DFT results

| Formula | Space group | Method | Hole effective mass m_h* harmonically averaged over directions [m0] |
|---|---|---|---|
| MgCd3Zn2S6 | P3m1 | r2SCAN | 0.517 |